| Compound | System | Functional | Remark | Mean phonon-defect scattering rate (2 THz) [ns⁻¹] | Mean phonon-defect scattering rate (3 THz) [ns⁻¹] | Mean phonon-defect scattering rate (4 THz) [ns⁻¹] | Mean phonon-defect scattering rate (6 THz) [ns⁻¹] | Mean phonon-defect scattering rate (8 THz) [ns⁻¹] | Mean phonon-defect scattering rate (12 THz) [ns⁻¹] |
|---|---|---|---|---|---|---|---|---|---|
| 4H-silicon carbide | substitutional hafnium impurity at the silicon site (Hf_Si), 4H phase, k-type Si position, uncharged, defect conc. 1E20/cm3 | r2SCAN + T-matrix and Boltzmann transport | this method missed its lab check | 5.2 | 270 | 540 | 83 | 77 | 75 |